KNa [Pm-3m] / PET-OMAD-S (machine-learned potential) / enthalpy of mixing ΔH<sub>mix</sub> with respect to pure Im-3m potassium and Im-3m sodium 21.21 meV per atom